PBE0 predicts that TiGeO4 [P-421m] (-0.75% biaxial strain in the (001) plane) has a theoretical energy gap of 3.95 eV.